Calculated properties

Q: What does r²SCAN give for the (21-34) facet of In3AlO6 (R-3) (top layer In2O3, then In2Al2O6)?
A: The computed energy gap at the surface is 1.12 eV.

Q: What does r²SCAN+U give for Ba2MnTeO6 (Fm-3m)?
A: The d_NN(Te–O) is 1.94 Å, the d_NN(Mn–O) is 2.17 Å and the d_NN(Ba–O) is 2.91 Å.

Q: What does HSE06 give for the La_Ba defect in Ba2BiInSe5 (Cmc2_1) (site 4a at 0 0.11 0)?
A: The transition level ε(1+/0) measured from the VBM is 1.78 eV and the transition level ε(1+/0) measured down from the CBM is 0.00 eV.

Q: What does HSE06 give for PbReO4F (C2/m)?
A: The computed 1L band gap is 5.30 eV.

Task: estimate the r²SCAN result for the (0001) facet of KPO2NH (R-3) (top layer H (out of KH), then O, N, P, K (out of KH) and O, from the bulk band edges).
Answer: CBM depth below vacuum 0.89 eV

Q: What does r²SCAN+rVV10 with HSE06 band edges give for the F_O defect in C16H12N2O8 (P-1) (site 2i at 0.31 0.17 0.72, in equilibrium with the phases into which the crystal would decompose)?
A: The defect formation energy of the +1 charge state for E_F at the valence band edge is 0.25 eV, the defect formation energy of the 0 charge state for E_F at the valence band edge is 1.10 eV and the defect formation energy of the -1 charge state for E_F at the valence band edge is 3.92 eV.

Q: What does r²SCAN give for the (001) surface of Bi4Nb2O11 (P-1) (ending in half a plane of O over O, from the bulk band edges)?
A: The IP is 6.71 eV.

Task: estimate the r²SCAN result for the (101) surface of MgZnSi2P4 (I-4) (ending in half a plane of P over Zn).
Answer: electron work function 4.92 eV

Task: estimate the HSE06 result for an Al_Hf-Sr_Hf pair in monoclinic hafnium oxide (P2_1/c) (remark: the host may rearrange around Al_Hf–Sr_Hf(+1); a lower state of Al_Hf–Sr_Hf(+1) may be missing; the host may rearrange around Al_Hf–Sr_Hf(0)).
Answer: transition level ε(1+/0) measured from the VBM 0.30 eV and transition level ε(1+/0) measured down from the CBM 5.39 eV

Task: estimate the HSE06 result for the (100) facet of AgOCN (silver cyanate) (P2_1/m) (top layer O, then C, from the bulk band edges).
Answer: CBM depth below vacuum 2.51 eV

Task: estimate the r²SCAN result for the (001) surface of U2O2Te (I4/mmm) (ending in half a plane of Te over U).
Answer: average surface stress (f_xx + f_yy)/2 (positive in tension) 0.4 N/m

Task: estimate the r²SCAN+rVV10 with HSE06 band edges result for the V_Te defect in K2Te3 (potassium tritelluride) (Pnma) (site 4c at 0.24 0.25 0.79) (remark: further charges may be stable).
Answer: ZPL position for hole capture by a center of charge -2 0.96 eV, Franck–Condon shift for hole capture at charge -2 0.35 eV, mean energy of the phonons coupled to hole capture by a centre of charge -2 9 meV, lower-bound estimate of the Huang–Rhys parameter S for hole trapping in charge state -2 37.6, classical nonradiative hole-trapping barrier (defect charge -2 before capture) 0.26 eV and PL band maximum ħω_max for radiative capture of a VBM hole in charge state -2 0.61 eV

Task: estimate the HSE06 result for the (001) facet of MgHg4Te5 (I-4m2) (top layer half a layer of Hg, then Te, Hg, Te, Hg, Te and Mg, from the bulk band edges).
Answer: IP 5.19 eV

Task: estimate the r²SCAN on a learned potential's paths result for Pd diffusion via vacancies in MgPd7Cu4 (P-1) (path: the easiest).
Answer: activation energy for migration 0.79 eV

Task: estimate the HSE06 result for the (110) facet of Ca3Al2P4 (C2/c) (top layer AlP, then Ca, from the bulk band edges).
Answer: CBM depth below vacuum 2.38 eV

Task: estimate the r²SCAN result for the (20-1) facet of B-type erbium monosilicate (top layer O, then O).
Answer: surface energy γ 1.17 J/m^2

Task: estimate the r²SCAN with HSE06 band edges result for the Co_Ge defect in CaGe2O5 (Pbam) (site 4e at 0 0 0.25).
Answer: ZPL position for hole capture by a center of charge -1 2.44 eV, Franck–Condon shift for hole capture at charge -1 0.72 eV, mean energy of the phonons coupled to hole capture by a centre of charge -1 68 meV, lower-bound estimate of the Huang–Rhys parameter S for hole trapping in charge state -1 10.6, classical nonradiative hole-trapping barrier (defect charge -1 before capture) 1.02 eV and PL band maximum ħω_max for radiative capture of a VBM hole in charge state -1 1.72 eV

Q: What does r²SCAN+rVV10 with HSE06 band edges give for the Sb_Sn defect in BaZnSnS4 (Fdd2) (site 16b at 0.11 0.38 0.75)?
A: The unpaired-spin count for q = +1 is 0.00, the unpaired-spin count for q = 0 is 1 and the unpaired-spin count for q = -1 is 0.00.

Task: estimate the r²SCAN+rVV10 with HSE06 band edges result for the Cd_Ag defect in AgCuCdSiTe4 (I-4) (in the growth that favours it most).
Answer: midgap formation energy 0.55 eV

Task: estimate the r²SCAN result for the (10-10) surface of MnRhAs (P-62m) (ending in Mn over As).
Answer: electron work function 4.44 eV

Q: What does r²SCAN+rVV10 with HSE06 band edges give for the Nd_Hg defect in wurtzite-stannite Ag2HgSnSe4 (remark: 4f levels left out)?
A: The transition level ε(1+/0) measured from the VBM is 0.43 eV and the transition level ε(1+/0) measured down from the CBM is 0.01 eV.

Task: estimate the r²SCAN with HSE06 band edges result for the Al_Ga defect in GaAl3N4 (P-43m) (in the growth that favours it most).
Answer: midgap formation energy -0.02 eV

Q: What does HSE06 give for the (110) facet of Y2VO4(PO4) (I-4m2) (top layer 2 O, then YV, from the bulk band edges)?
A: The CBM depth below vacuum is 4.22 eV.

Task: estimate the r²SCAN with HSE06 band edges result for the Pm_Ba defect in Ba3W2O9 (R-3c).
Answer: emission linewidth at room temperature for hole capture by the 0 charge state 0.67 eV

Task: estimate the r²SCAN result for the (111) facet of B2 ScPd (top layer half a layer of Pd, then Sc).
Answer: vertical relaxation of surface palladium (negative towards the centre of the slab) -0.42 Å

Q: What does r²SCAN+rVV10 with HSE06 band edges give for the F_Se defect in AgIn5Se8 (P-42m) (site 4n at 0.28 0.28 0.88, in the growth that favours it most)?
A: The defect formation energy of the +1 charge state for E_F at the valence band edge is 0.12 eV, the defect formation energy of the 0 charge state for E_F at the valence band edge is 1.29 eV and the defect formation energy of the -1 charge state for E_F at the valence band edge is 2.62 eV.

Q: What does r²SCAN with HSE06 band edges give for the N_O defect in BiSnSbO6 (P312)?
A: The transition level ε(0/1-) measured from the VBM is 1.20 eV and the transition level ε(0/1-) measured down from the CBM is 2.25 eV.

Q: What does r²SCAN give for the (013) facet of Y8Si11 (Imm2) (top layer Y, then Si and Si)?
A: The electron work function is 3.53 eV.

Q: What does r²SCAN+rVV10 give for AsTeBr (P3m1)?
A: The relaxation strain of the exfoliated layer is 0.0 %, the bulk interlayer spacing is 6.41 Å and the shortest interatomic distance between layers is 3.79 Å.

Q: What does r²SCAN give for pyrite-type lead dioxide?
A: The D(E_F) with spin-orbit interaction is 0.04 per eV per atom.

Q: What does HSE06 give for the (210) facet of cubic perovskite calcium titanate (top layer half a layer of CaO, then TiO2, from the bulk band edges)?
A: The IP is 6.84 eV.

Q: What does r²SCAN+U+rVV10 give for Mn5(TeO3)4Cl2 (P2_1/c)?
A: The E above hull is 0.0 meV atom⁻¹, the density is 4.88 g/cm3 and the formation energy with SOC is -1.588 eV/atom.